Simulation summary

ZrO<sub>2</sub>(111) (Fm-3m) on an Ag<sub>2</sub>GeS<sub>3</sub>(100) (Cmc2<sub>1</sub>) substrate; r²SCAN+rVV10 with HSE06 band edges; valence band step from Ag<sub>2</sub>GeS<sub>3</sub> to ZrO<sub>2</sub>: -1.97 eV; conduction band step from Ag<sub>2</sub>GeS<sub>3</sub> to ZrO<sub>2</sub>: 1.40 eV
AgInO<sub>2</sub>(01-12) (R-3m) on an InSb(100) (F-43m) substrate; r²SCAN+rVV10 with HSE06 band edges; valence band step from InSb to AgInO<sub>2</sub>: -1.79 eV; conduction band step from InSb to AgInO<sub>2</sub>: -0.26 eV
interface between Ni(001) and YPO<sub>4</sub>(100); r²SCAN+rVV10 with HSE06 band edges; n-type Schottky barrier: 3.70 eV
Zr<sub>2</sub>Si deposited on CdZnTe<sub>2</sub>(110); r²SCAN with HSE06 band edges (remark: this method failed its lab check); n-type Schottky barrier: 0.65 eV; p-type Schottky barrier: 0.83 eV
antimonene on BiOBr; r²SCAN+rVV10 (remark: unreliable, as it has next to no gap); interface binding energy: 10.68 meV/Å²; van der Waals gap: 3.69 Å; interface dipole barrier: 0.029 eV
MoO<sub>2</sub>(10-1) (P2<sub>1</sub>/c)/LaAlO<sub>3</sub>(0001) (R-3c); r²SCAN+rVV10; minimum interfacial distance: 1.91 Å; potential step due to the interface dipole: 1.98 eV
interface of Au(001) on β-Ga2O3(100); r2SCAN (remark: an idealized interface; this method failed its lab check on Si and Ge); electron barrier height: 0.17 eV; p-type SBH: 2.86 eV
F-43m SiC(110) on Cc Ga2Se3(010); r²SCAN+rVV10 with HSE06 band edges; valence band step from Ga<sub>2</sub>Se<sub>3</sub> to SiC: -0.32 eV; conduction band step from Ga<sub>2</sub>Se<sub>3</sub> to SiC: -0.15 eV